Computed values

a CuSe2(101)/RbCl(110) stack was studied in r²SCAN+rVV10, where its shortest distance across equals 3.35 Å and its interface dipole equals 0.453 eV. Within r²SCAN+rVV10, an Al(100)/Ag2SiO3(001) stack is found to have a shortest distance across of 1.86 Å and an interface dipole of -0.860 eV.